First-principles data

harmonic transition-state theory on rev-vdW-DF2 run on reaction TiCpCl3* + H* → TiCpCl2* + HCl* on Si-terminated C54-TiSi2(111) precovered with 13.9 H per nm², slab cell with a surface area of 1.36 nm² (remark: this method missed its lab check on clean surfaces' barriers; the surface itself rearranges; may include a further rebuilding of the surface; may be too fast, as any rise to the separated fragments isn't counted) finished: log10 of the forward rate constant in s⁻¹ (200 °C, per site at unit coverages) = -2.5, log10 of the forward rate constant in s⁻¹ (300 °C, per site at unit coverages) = 0.2, log10 of the forward rate constant in s⁻¹ (400 °C, per site at unit coverages) = 2.2
r²SCAN with half a core hole run on non-crystalline In2O3, O atom (neighbours In at 2.11 Å (which has 5 O), In at 2.15 Å (5 O), In at 2.19 Å (6 O)), quenched, defect-free, sample ID 7, 1 eV broadening applied, energy calibrant: measured ZnO peak (remark: such values missed their lab check; a learned potential made the glass) finished: onset of the O K-edge absorption (where the cross-section reaches 0.25 Mb) = 530.82 eV, centroid of the O K-edge absorption (over 528 to 548 eV) = 538.38 eV, peak energy of the O K-edge absorption (1st of 3 peaks) = 532.9 eV, peak energy of the O K-edge absorption (2nd of 3 peaks) = 537.1 eV, peak energy of the O K-edge absorption (3rd of 3 peaks) = 540.1 eV
HISS run on tetragonal rutile O2Sn, Os_{Sn}, net magnetization 1 μB (q = +3), 0 μB (q = +2) (remark: this method missed its lab check) finished: transition level above valence band (+3/+2) = 0.39 eV, transition level below conduction band (+3/+2) = 3.66 eV
PBE0-D3(BJ)/SMD//B3LYP-D4 run on Si-O hydrolysis step in acidic wet etching of SiO2 (modeled by the Si(OSiH3)2F-OSiH3 cluster) with aqueous H3O⁺, explicit solvation by 3 further H2O, 1 mol dm⁻³ etchant, by an associative mechanism (remark: this method missed its lab check; probably too high, as the hydronium must stay beside the bond) finished: Gibbs energy of the first intermediate relative to the separated reactants (adduct, 25 °C) = 76.5 kJ/mol, Gibbs energy of the second transition state relative to the separated reactants (2 H transfers, 25 °C) = 90.0 kJ/mol, Gibbs energy of the second intermediate relative to the separated reactants (adduct, 25 °C) = 82.1 kJ/mol, Gibbs energy of the third intermediate relative to the separated reactants (adduct, 25 °C) = 82.2 kJ/mol